Computed values

[PBEsol] FePt2Au [P4/mmm, no. 123]: D(E) averaged from about 0.2 eV below to about 0.2 eV above EF = 0.673 states/eV per atom, Fermi velocity averaged over the Fermi surface = 5.263 10⁵ m/s, spin polarization around the Fermi energy = -35.40 %, VRH shear modulus G = 65.34 GPa, VRH-averaged elastic modulus E = 178.7 GPa, c11 = 349.3 GPa
[HSE06] Rh2Ni [P-3m1, no. 164], (10-10)-oriented surface, 6.8 Å film: D(E) averaged from about 0.2 eV below to about 0.2 eV above EF = 0.550 states/eV per atom, spin polarization around the Fermi energy = -25.62 %, highest spin magnetic moment among all atomic sites = 1.155 Bohr magnetons
[r²SCAN] SrZn2F6 [C2/m], neutral Zn vacancy, 36-atom cell, from the pure elements: defect formation enthalpy ΔHf = 8.24 eV
[r2SCAN+SOC] YZnGa3 [I4mm, no. 107]: D(E) averaged from about 0.2 eV below to about 0.2 eV above EF = 0.202 states/eV per atom
[PBEsol] ScZr2Co, (100) film, about 9 Å thick (on the ordered crystal's own axes), with Ir for the outermost Co: total magnetic moment per atom = 0.02 μ_B/atom
[r²SCAN] BaCu8P4 [P-1, no. 2], (100)-oriented surface, 10.1 Å film: ⟨dNN⟩ = 2.341 Å, distance between the top and bottom atomic planes of the slab = 9.252 Å, shortest interatomic contact = 2.201 Å
[HISS] YHf2Rh3 [P4/mmm], (101) surface, 9.2 Å film (remark: doubtful: it includes the strain energy of another functional's geometry): surface formation energy = 2.01 J m⁻²
[r²SCAN] Hf2CoAl3 [P6_3/mmc, no. 194], neutral missing Hf atom (V(Hf)), 36-atom cell: D(E) averaged from about 0.4 eV below to about 0.4 eV above EF = 0.615 states/eV per atom, spin polarization around the Fermi energy = 12.79 %, highest spin magnetic moment among all atomic sites = 1.168 Bohr magnetons
[EAM (force field)] FeCo4NiPd2 [Cm, no. 8]: average volume per atom = 12.3 Å3/atom
[PET-OMat-S (machine-learned potential)] CsTe4 [P21/c], neutral Te interstitial, 40-atom cell, Cs-rich: defect formation enthalpy ΔHf = 1.37 eV
[r²SCAN] Ba2CuF6 [Cmce, no. 64], neutral missing Cu atom (V(Cu)), 36-atom cell (remark: doubtful: the moment doesn't fit the electron count, so bands are partly filled on this k-mesh): net spin magnetic moment per cell = 3.251 Bohr magnetons, highest spin magnetic moment among all atomic sites = 1.075 Bohr magnetons
[HSE06] Cd4ZnSTe4 [Imm2], (100) surface, 4.4 Å film: calculated minimum direct band gap = 2.425 eV